Q: What does HSE06 hybrid DFT give for Ba2Bi2Se5 in P-3m1, no. 164?
A: The calculated energy gap is 1.06 eV.

Q: What does r2SCAN meta-GGA give for BaMg2Au3 in Cmcm, no. 63?
A: The calculated energy gap is 0.00 eV.

Q: What does r2SCAN meta-GGA give for Na2Pb2Ge2O7 in P-3, no. 147?
A: The calculated energy gap is 3.15 eV.

Task: estimate the r2SCAN meta-GGA result for K2TlPuO6 in Fm-3m, no. 225.
Answer: calculated energy gap 1.35 eV

Task: estimate the HSE06 hybrid DFT result for Rb3NaNi2Cl9 in P-3m1, no. 164.
Answer: calculated energy gap 0.00 eV

Task: estimate the HSE06 hybrid DFT result for FrK2TaPo4 in I-42m, no. 121.
Answer: calculated energy gap 1.58 eV

Q: What does HSE06 hybrid DFT give for CsAgGa2Br8 in P-3, no. 147?
A: The calculated energy gap is 3.77 eV.

Task: estimate the r2SCAN meta-GGA result for SrRu2Zn2B in P4/mmm, no. 123.
Answer: calculated energy gap 0.00 eV